Calculated properties

Within HSE06+D3(BJ), Zr2TiS2Se4 (P3m1) is found to have a theoretical smallest direct gap of 0.832 eV. C5H9NO6S (P-1, #2) (-1.5% strain applied along the [001] axis) was studied in HSE06+D3 (remark: doubtful), where its hole mass (harmonic mean over directions) equals 8.321 m_e.